Calculated properties

[HSE06 hybrid DFT] wurtzite gallium nitride, pair made of Ga-site Ca and an interstitial H atom, charge +1, spin 1/2, about C1 symmetry, nucleus: H with 1 N at 1.02 Å, part of the defect, 4.76 Å from the atom with the most spin: smallest-magnitude principal value of the ¹H hyperfine tensor = -0.28 MHz, ¹H principal hyperfine coupling constant (intermediate in magnitude) = -0.38 MHz, ¹H A-tensor principal component of greatest magnitude = 1.69 MHz
[HSE06 hybrid DFT] ferroelectric orthorhombic hafnium oxide, pair made of Hf-site Ta and an interstitial H atom, charge -1, spin 1/2, about C1 symmetry, nucleus: H with 1 Ta at 1.82 Å and 2 Hf at 2.02 to 2.44 Å, part of the defect, 1.82 Å from the atom with the most spin (remark: the electron may be partly the host's own): smallest-magnitude principal value of the ¹H hyperfine tensor = -10.4 MHz, ¹H principal hyperfine coupling constant (intermediate in magnitude) = -29.1 MHz, ¹H A-tensor principal component of greatest magnitude = -39.3 MHz
[HSE06 hybrid DFT] ZB gallium arsenide, pair made of a Ga-on-As antisite and an interstitial H atom, charge 0, spin 1/2, about Cs symmetry, nucleus: H with 2 Ga at 1.66 to 1.69 Å, part of the defect, 1.69 Å from the atom with the most spin: smallest-magnitude principal value of the ¹H hyperfine tensor = -0.75 MHz, ¹H principal hyperfine coupling constant (intermediate in magnitude) = -10.4 MHz, ¹H A-tensor principal component of greatest magnitude = -14.6 MHz
[HSE06 hybrid DFT] wurtzite aluminum nitride (P63mc), pair made of Al-site Ti and an interstitial H atom, charge +1, spin 1/2, about Cs symmetry, nucleus: H with 1 N at 1.03 Å, part of the defect, 3.16 Å from the atom with the most spin (remark: this charge is never the stable one): smallest-magnitude principal value of the ¹H hyperfine tensor = -2.97 MHz, ¹H principal hyperfine coupling constant (intermediate in magnitude) = -8.37 MHz, ¹H A-tensor principal component of greatest magnitude = -12.5 MHz
[HSE06 hybrid DFT] c-boron nitride, pair made of an interstitial H atom and an interstitial H atom, charge +1, spin 1/2, about C3v symmetry, nucleus: H with 1 N at 0.98 Å and 1 B at 1.42 Å, part of the defect, 2.73 Å from the atom with the most spin (remark: this charge is never the stable one): smallest-magnitude principal value of the ¹H hyperfine tensor = 11.9 MHz, ¹H principal hyperfine coupling constant (intermediate in magnitude) = -21.3 MHz, ¹H A-tensor principal component of greatest magnitude = -21.3 MHz